{"compound": "BaTaO2N (barium tantalum oxynitride)", "space_group": "P4/mmm, no. 123", "method": "HSE06", "high-frequency dielectric constant": 7.05, "n": 2.66, "birefringence Δn": 0.783, "normal-incidence reflectance below the band gap": 0.205, "electronic polarizability αe [Å³ per formula unit]": 11.0}
{"compound": "rock-salt MnTe", "space_group": "Fm-3m", "method": "r2SCAN+rVV10 and HSE06", "high-frequency dielectric constant": 10.4, "ionic dielectric constant": 15.1, "n": 3.22, "birefringence Δn": 0.000, "normal-incidence reflectance below the band gap": 0.277, "electronic polarizability αe [Å³ per formula unit]": 8.79, "measured": "MnTe (P63/mmc): refractive index 3.26 (at 589 nm); MnTe (hexagonal, P63/mmc): electronic permittivity 11.5 (single crystal, 300 K, unpolarised light, Kramers-Kronig of IR reflectance)"}
{"compound": "AlSiCN", "space_group": "P3m1, no. 156", "method": "r²SCAN", "high-frequency dielectric constant": 5.36, "ionic dielectric constant": 4.05, "n": 2.31, "birefringence Δn": 0.005, "normal-incidence reflectance below the band gap": 0.157, "electronic polarizability αe [Å³ per formula unit]": 5.87}
{"compound": "MgSb2O4", "space_group": "P42/mbc", "method": "HSE06", "high-frequency dielectric constant": 4.04, "n": 2.01, "birefringence Δn": 0.085, "normal-incidence reflectance below the band gap": 0.113, "electronic polarizability αe [Å³ per formula unit]": 13.0}
{"compound": "Ca2MgFeSi4O12", "space_group": "C2, no. 5", "method": "r2SCAN+U and HSE06", "high-frequency dielectric constant": 2.89, "ionic dielectric constant": 5.85, "n": 1.70, "birefringence Δn": 0.031, "normal-incidence reflectance below the band gap": 0.067, "electronic polarizability αe [Å³ per formula unit]": 20.6}
{"compound": "ZrIrSb", "space_group": "F-43m", "method": "r²SCAN", "high-frequency dielectric constant": 14.7, "ionic dielectric constant": 6.38, "n": 3.83, "birefringence Δn": 0.000, "normal-incidence reflectance below the band gap": 0.343, "electronic polarizability αe [Å³ per formula unit]": 12.4}
{"compound": "Ba2MgF6", "space_group": "I4/mmm", "method": "HSE06", "high-frequency dielectric constant": 2.34, "n": 1.53, "birefringence Δn": 0.010, "normal-incidence reflectance below the band gap": 0.044, "electronic polarizability αe [Å³ per formula unit]": 9.80}
{"compound": "half-Heusler YNiSb", "method": "HSE06", "high-frequency dielectric constant": 15.0, "n": 3.87, "birefringence Δn": 0.000, "normal-incidence reflectance below the band gap": 0.348, "electronic polarizability αe [Å³ per formula unit]": 12.5}
{"compound": "CaGa4O7", "space_group": "C2/c, no. 15", "method": "r²SCAN", "high-frequency dielectric constant": 3.15, "ionic dielectric constant": 6.89, "n": 1.78, "birefringence Δn": 0.043, "normal-incidence reflectance below the band gap": 0.078, "electronic polarizability αe [Å³ per formula unit]": 16.2}
{"compound": "CaYO(BO3)", "space_group": "Pnma", "method": "HSE06", "high-frequency dielectric constant": 3.01, "n": 1.73, "birefringence Δn": 0.045, "normal-incidence reflectance below the band gap": 0.072, "electronic polarizability αe [Å³ per formula unit]": 8.59}
{"compound": "Ru2AsP3", "space_group": "Pm", "method": "r²SCAN", "high-frequency dielectric constant": 18.1, "ionic dielectric constant": 11.5, "n": 4.25, "birefringence Δn": 0.525, "normal-incidence reflectance below the band gap": 0.383, "electronic polarizability αe [Å³ per formula unit]": 18.4}
{"compound": "Sr6GaN5", "space_group": "P63/mcm, no. 193", "method": "HSE06", "high-frequency dielectric constant": 4.92, "n": 2.22, "birefringence Δn": 0.112, "normal-incidence reflectance below the band gap": 0.143, "electronic polarizability αe [Å³ per formula unit]": 33.8}